Computed values

compound	space group	case	method	result
orthorhombic Ga₂Cu₂Pt₃	Ibam, No. 72	(120) face	r2SCAN meta-GGA	surface energy 1.28 J/m²
monoclinic ordered Cs₀.₂₅Rb₀.₇₅LuHfO₄	C2/m, No. 12	-	r2SCAN meta-GGA	bulk modulus 52 GPa
rhombohedral GdBaO₂	R3̄m, No. 166	-	r2SCAN meta-GGA	bulk modulus 104 GPa
orthorhombic TaCaO₃	Pnma, No. 62	(001) face	r2SCAN meta-GGA	surface energy 1.19 J/m²
tetragonal ordered Fe₃Sn₀.₅Si₀.₅	P4/mmm, No. 123	-	r2SCAN meta-GGA	density 7.91 g/cm³; energy above competing phases 98 meV/atom; cohesive energy 4.51 eV/atom; states at Fermi level 0.63 per eV per atom
tetragonal Sn₂RuSc₃La₂	P4/mmm, No. 123	-	r2SCAN meta-GGA	volume 26.4 Å³ per atom
trigonal Bi₂HfMg	P3̄m1, No. 164	-	r2SCAN meta-GGA	density 9.47 g/cm³; energy above competing phases 2 meV/atom; cohesive energy 3.42 eV/atom; states at Fermi level 0.34 per eV per atom
trigonal AlCoFe₆Ti₄	P3̄m1, No. 164	-	r2SCAN meta-GGA	density 6.36 g/cm³; energy above competing phases 44 meV/atom; cohesive energy 4.85 eV/atom; states at Fermi level 0.67 per eV per atom